DFT results

Task: estimate the PBEsol+D3(BJ) result for tetragonal AgCuAl3 intermetallic in I4mm, no. 107.
Answer: density of states within about 0.2 eV of the Fermi level 0.338 states/eV per atom

Task: estimate the AM05 result for a (110)-oriented surface of tetragonal SrMoF6 (strontium molybdenum fluoride) in I4/m, no. 87 (13.0 Å slab) (remark: doubtful: the average over energy may be far from the value at the Fermi level itself, and can even change the other way).
Answer: density of states within about 0.2 eV of the Fermi level 0.839 states/eV per atom

Q: What does optPBE-vdW give for tetragonal CeCoGe3 (cerium cobalt germanide) in I4mm, no. 107?
A: The density of states within about 0.2 eV of the Fermi level is 1.285 states/eV per atom.

Q: What does HSE06 give for a (101) thin film of NiCuIn4 intermetallic (t_film ≈ 7 Å, surface ∥ parent {111}_cubic, outermost In → Al)?
A: The density of states within about 0.2 eV of the Fermi level is 0.237 states/eV per atom.

Q: What does PBEsol+SOC give for L12 Co3Pd?
A: The density of states within about 0.2 eV of the Fermi level is 1.136 states/eV per atom, the largest spin moment on one atom is 1.777 μB and the largest orbital moment on one atom, in size is 0.089 μB.

Task: estimate the PBEsol result for tetragonal IrNiCu2 intermetallic in P4mm, no. 99.
Answer: density of states within about 0.2 eV of the Fermi level 1.019 states/eV per atom, mean Fermi velocity 2.856 10⁵ m/s, shear modulus (Hill average) 90.64 GPa, Young's modulus (Hill average) 239.4 GPa, elastic constant C11 366.0 GPa and elastic constant C12 150.6 GPa

Task: estimate the LDA result for the (11-20) surface of PtSeTe in P3m1 (9.9 Å film).
Answer: density of states within about 0.2 eV of the Fermi level 0.319 states/eV per atom

Q: What does PBEsol give for a (001)-oriented surface of orthorhombic TaNiB (tantalum nickel boride) in Cmcm, no. 63 (7.6 Å slab) (remark: doubtful)?
A: The density of states within about 0.2 eV of the Fermi level is 0.639 states/eV per atom.

Task: estimate the PBEsol result for a (100)-oriented surface of monoclinic Ni7In3 intermetallic in C2/m, no. 12 (19.5 Å slab).
Answer: density of states within about 0.2 eV of the Fermi level 0.973 states/eV per atom

Q: What does r²SCAN give for a (10-10) thin film of MgAl2B6 (magnesium aluminum boride) (~14 Å thick ({11-20} of the parent hexagonal lattice))?
A: The density of states within about 0.2 eV of the Fermi level is 0.147 states/eV per atom.

Q: What does PBEsol give for a (100)-oriented surface of orthorhombic Au2In intermetallic in Cmc2_1, no. 36 (8.8 Å slab) (remark: doubtful: the cells may differ in a second way, such as a distortion that only some of them made, so their differences needn't come from the stated change)?
A: The density of states within about 0.2 eV of the Fermi level is 0.406 states/eV per atom.

Task: estimate the PBEsol result for a (11-20)-oriented surface of hexagonal NbCrGaC (niobium chromium gallium carbide) in P6_3mc, no. 186 (4.5 Å slab).
Answer: density of states within about 0.2 eV of the Fermi level 0.863 states/eV per atom

Task: estimate the HSE06 result for a (001)-oriented surface of orthorhombic La2PtPd2 intermetallic in Immm, no. 71 (4.0 Å slab).
Answer: density of states within about 0.2 eV of the Fermi level 0.700 states/eV per atom

Task: estimate the PBEsol result for the (11-20) surface of PdNiCuIn2 in P3m1 (8.6 Å film) (remark: doubtful).
Answer: density of states within about 0.2 eV of the Fermi level 0.572 states/eV per atom

Task: estimate the optPBE-vdW result for a (010)-oriented surface of orthorhombic Pd2Cu3Ga8 intermetallic in Cmmm, no. 65 (18.4 Å slab) (remark: doubtful).
Answer: density of states within about 0.2 eV of the Fermi level 0.296 states/eV per atom

Task: estimate the HSE06 result for a (100)-oriented surface of monoclinic HfSnSe2Te2 in C2/m, no. 12 (6.2 Å slab).
Answer: density of states within about 0.2 eV of the Fermi level 0.152 states/eV per atom

Q: What does HISS give for the (001) surface of LaZnAl in Pnma (11.2 Å film)?
A: The density of states within about 0.2 eV of the Fermi level is 0.452 states/eV per atom.

Task: estimate the PBEsol result for the (110) surface of Cu8Si in I4/mmm (16.0 Å film).
Answer: density of states within about 0.2 eV of the Fermi level 0.324 states/eV per atom

Q: What does mTASK give for a (100)-oriented surface of orthorhombic Mn3Al2B2 (manganese aluminum boride) in Cmmm, no. 65 (4.3 Å slab)?
A: The density of states within about 0.2 eV of the Fermi level is 0.319 states/eV per atom, the spin polarisation near the Fermi level is 26.05 % and the largest spin moment on one atom is 4.232 μB.

Q: What does HSEsol give for Mn2Rh3Sb in P-3m1?
A: The density of states within about 0.2 eV of the Fermi level is 0.212 states/eV per atom, the spin polarisation near the Fermi level is 71.66 % and the largest spin moment on one atom is 4.217 μB.

Task: estimate the r²SCAN result for a (001)-oriented surface of monoclinic Ca8PtIn2 intermetallic in C2/m, no. 12 (13.5 Å slab).
Answer: density of states within about 0.2 eV of the Fermi level 0.947 states/eV per atom

Task: estimate the LDA result for trigonal MgRh3In2 intermetallic in P-3m1, no. 164.
Answer: density of states within about 0.2 eV of the Fermi level 0.248 states/eV per atom

Task: estimate the HSEsol result for Ni3Ga2Al in P-3m1.
Answer: density of states within about 0.2 eV of the Fermi level 0.300 states/eV per atom

Task: estimate the r²SCAN result for a (100)-oriented surface of orthorhombic TiNi2Cu intermetallic in Pmmn, no. 59 (4.2 Å slab).
Answer: density of states within about 0.2 eV of the Fermi level 0.657 states/eV per atom

Task: estimate the HSE06 result for a (010) thin film of VHf3NbC5 (vanadium hafnium niobium carbide) (thickness: approx. 9 Å, indexing: ordered cell, substitution: W for outermost Nb).
Answer: density of states within about 0.2 eV of the Fermi level 0.227 states/eV per atom

Q: What does HISS give for tetragonal MgY2Sc intermetallic in P4mm, no. 99?
A: The density of states within about 0.2 eV of the Fermi level is 0.838 states/eV per atom and the mean Fermi velocity is 2.934 10⁵ m/s.

Q: What does SOGGA give for ScAuIn in P63/mmc?
A: The density of states within about 0.2 eV of the Fermi level is 0.496 states/eV per atom.

Task: estimate the TM result for a (0001)-oriented surface of rhombohedral Mg4Pt2Ag intermetallic in R-3m, no. 166 (14.2 Å slab).
Answer: density of states within about 0.2 eV of the Fermi level 0.368 states/eV per atom

Task: estimate the optPBE-vdW result for a (100)-oriented surface of orthorhombic SrAgZn2In intermetallic in Imm2, no. 44 (4.3 Å slab).
Answer: density of states within about 0.2 eV of the Fermi level 0.682 states/eV per atom

Task: estimate the HISS result for the (010) surface of In4GaTe5 in Immm (12.3 Å film) (remark: doubtful).
Answer: density of states within about 0.2 eV of the Fermi level 0.257 states/eV per atom

Q: What does HSE06 give for a (010)-oriented surface of orthorhombic VNbO4 (vanadium niobium oxide) in Cmm2, no. 35 (10.0 Å slab)?
A: The density of states within about 0.2 eV of the Fermi level is 0.167 states/eV per atom, the spin polarisation near the Fermi level is 80.48 % and the largest spin moment on one atom is 1.595 μB.

Task: estimate the r²SCAN result for a (110) thin film of ordered Hf0.5Zr0.5Ag (ca. 7 Å thick, outermost zirconium exchanged for titanium).
Answer: density of states within about 0.2 eV of the Fermi level 0.645 states/eV per atom, spin polarisation near the Fermi level 8.46 % and largest spin moment on one atom 1.186 μB